DFT results

Q: What does rVV10 give for Ga2Te2ClBr (space group Cm) (on the lattice of Al2Te2ClBr)?
A: The reciprocal of the direction-averaged inverse hole effective mass is 0.352 m_0.

Task: estimate the r2SCAN+D3(BJ) result for B3N2P (space group #42).
Answer: reciprocal of the direction-averaged inverse hole effective mass 0.423 m_0

Task: estimate the DFT (PBEsol) result for GaCd2CuS4 (space group #121) (-1.5% [001] uniaxial strain, lateral dimensions fixed).
Answer: reciprocal of the direction-averaged inverse hole effective mass 0.412 m_0, E(ε) − E(0) 1.686 meV atom⁻¹ and uniaxial stress (tension positive) -1.498 GPa

Task: estimate the rev-vdW-DF2 result for bismuthinite (Bi2S3) (space group Pnma).
Answer: reciprocal of the direction-averaged inverse hole effective mass 1.647 m_0

Task: estimate the mBJ result for TaLaSrBaO6 (space group #8) (remark: doubtful).
Answer: reciprocal of the direction-averaged inverse hole effective mass 3.810 m_0

Task: estimate the vdW-DF3-opt2 result for Cu2BiScSe4 (space group I-42m).
Answer: reciprocal of the direction-averaged inverse hole effective mass 0.608 m_0

Q: What does TASK give for C4H3Cl2NS (space group #14) (P = 6 GPa)?
A: The reciprocal of the direction-averaged inverse hole effective mass is 1.647 m_0.

Q: What does r2SCAN-L give for TiZr3Se8 (space group #215) (remark: doubtful)?
A: The reciprocal of the direction-averaged inverse hole effective mass is 0.524 m_0.

Task: estimate the r2SCAN meta-GGA result for Rb2KNaCu2P2 (space group Pm).
Answer: reciprocal of the direction-averaged inverse hole effective mass 1.860 m_0

Q: What does DFT (PBEsol) give for As2O3 (space group P-421c)?
A: The reciprocal of the direction-averaged inverse hole effective mass is 2.195 m_0, the G_H is 12.71 GPa, the Young's modulus (Voigt–Reuss–Hill average) is 29.00 GPa, the stiffness matrix element C11 is 16.99 GPa and the stiffness matrix element C12 is 3.22 GPa.
As measured, As2O3 (amorphous) has a shear modulus of 4.5 GPa and a Young's modulus of 11.9 GPa.

Q: What does r2SCAN meta-GGA give for ReLaRb2N4 (space group #82) (in the K2LaReN4 lattice) (remark: doubtful)?
A: The reciprocal of the direction-averaged inverse hole effective mass is 2.550 m_0.

Task: estimate the MS2 result for Nb2Sr2O7 (space group #12).
Answer: reciprocal of the direction-averaged inverse hole effective mass 2.008 m_0